IrLaSr in P3m1 / HSE06 / electronic density of states near the Fermi level (within about 0.4 eV) 0.418 states/eV per atom